DFT results

PBEsol run on ordered In0.5Al0.5Sn (P4/mmm) finished: softest optical mode frequency at q = 0 (negative if unstable) = 46.66 cm-1
PBEsol run on YGa4AlN6 (P3m1) finished: mean atomic volume = 12.2 Å³/atom
HSE06 run on Sc2HfAu (P4/mmm) finished: softest optical mode frequency at q = 0 (negative if unstable) = 80.29 cm-1
PBEsol run on ordered InAs0.25Sb0.75 (Pmm2) (remark: without LO-TO splitting) finished: highest-frequency Γ mode without LO–TO splitting = 202 cm-1